DFT results

Formula	Symmetry	Case	Functional	Remark	Computed band gap [eV]
TiGeO₃	R-3	-	HSE06 hybrid DFT	-	2.07
GeSi₃₉C₄₀	P3m1	-	HSE06 hybrid DFT	-	2.16
Al₂Sr₂C₂O	R-3m	-	DD-r2SCANH with spin-orbit coupling	-	1.77
NbCu₂LiS₄	P3₁	-	HSE06 hybrid DFT	-	2.79
Sr7Nb2O12	R32	-	HSE06 hybrid DFT	-	4.96
Sn₇Cs₈PoI₈O₄₈	P3	-	r2SCANh	-	3.24
AlBiO₃	P2₁/c	-	HSE06 hybrid DFT	-	3.91
TiSi₂O₆	Fdd2	-	HSE06 hybrid DFT	-	6.32
Sn₃NiCo	Pnma	-	r2SCAN meta-GGA	-	0.00
InScO₃	R3c	-	HSE06 hybrid DFT	-	4.49
InZn₂CdPt₄Ba₄	P222	-	DFT (PBEsol)	-	0.00
Zr₆ZnN₃	P2₁/m	-	HSE06 hybrid DFT	-	0.00
rock-salt BaTe	Fm-3m	-	HSE06 hybrid DFT	-	2.31
Sr2NiO3	Immm	-	HSE06 hybrid DFT	-	2.75
AlO₂H	Cm	-	HSE06 hybrid DFT	-	5.27
W₁₂CrIn₁₁O₄₈	Fmmm	-	r2SCAN+U	-	1.84
CaGe₂O₅	Pbam	-	DD-r2SCANH with spin-orbit coupling	-	6.42
Zr₁₉Be₁₈Te₁₈	Amm2	nonmagnetic calculation	r2SCAN+rVV10	-	0.00
YNdBI₈	C2	-	HSE06 hybrid DFT	4f levels left out	3.42
WTiLiSbO₈	P-42₁m	-	r2SCAN meta-GGA	-	2.33
NaCa2NiCl3	P4/mmm	-	HSE06 hybrid DFT	-	2.11
Nb₂Ti₂Mg₅C₃O₆	P-3m1	-	r2SCANh	-	0.00
Na₂Si₂O₅	Aem2	-	HSE06 hybrid DFT	-	6.22
Be₁₂GeSi₈B₃C₉N₃	P6₃cm	-	HSE06 with spin-orbit coupling	-	1.46